* diffusion of the pair of substitutional P and a vacancy on Si sites along the coincidence interface of tetragonal MoSi2(110) with N-terminated TiN(111), matched at 4:9 surface cells, rotated by 0.1°, TiN strained by 0.9% and 0.6%: DFT-r2SCAN (remark: this method missed its lab check; an idealized interface) defect segregation energy with respect to bulk MoSi2 (negative = bound) -1.21 eV
* diffusion of the pair of substitutional B and a vacancy on Si sites along the (112)[1-10] symmetric tilt grain boundary in C11b MoSi2: DFT-PBEsol (remark: not checked against measurements) defect segregation energy with respect to bulk MoSi2 (negative = bound) -3.24 eV